First-principles data

- Hf₃Ti₂In₃ [P6₃/mcm]: r2SCAN+SOC average DOS within approximately ±0.4 eV of the Fermi level 0.943 states/eV per atom
- Cr3Si-type Mo₃Al, Cr atom occupying an Al lattice site, 1 in 8: r2SCAN+rVV10 average DOS within approximately ±0.4 eV of the Fermi level 0.504 states/eV per atom, degree of spin polarisation around EF 14.45 %, total spin magnetic moment of the cell 2.425 μB, largest on-site spin moment 2.435 μB
- MgY₄AuZn₂ [R-3m]: HSE average DOS within approximately ±0.4 eV of the Fermi level 0.562 states/eV per atom
- Ta2Nb5 [I4/mmm], neutral Ta vacancy, 35-atom cell: GGA-PBEsol average DOS within approximately ±0.4 eV of the Fermi level 1.333 states/eV per atom
- δ′-NbN [P63/mmc]: HSE average DOS within approximately ±0.4 eV of the Fermi level 0.150 states/eV per atom
- SrPd₂Zn [C2/m]: vdW-DF2 average DOS within approximately ±0.4 eV of the Fermi level 0.335 states/eV per atom
- SbP [P-1]: DFT-LDA average DOS within approximately ±0.4 eV of the Fermi level 0.250 states/eV per atom
- Sr₅Mg₄Zn [P4/mmm], Al atom occupying a Zn lattice site, 1 in 4: r²SCAN average DOS within approximately ±0.4 eV of the Fermi level 0.805 states/eV per atom